Compound  Space group  Case  Method  Remark  Lowest plasmon energy ħω_p (highest-conductivity or averaged polarization) [eV]
CaMoPt  F-43m  wavelength: 633, thickness: 10  PBE, for the best-conducting or the mean polarisation  -  3.57
Sc2PtAu  P4/mmm, no. 123  wavelength: 633, thickness: 10  PBEsol, for the best-conducting or the mean polarisation  above a zero of ε1 at 2.41 eV that is too damped to count  11.60